DFT results

When orthorhombic Mg₃ZnSe₂Te₂ in Pmm2, orthorhombic is calculated with AM05, the calculated band gap is 1.57 eV.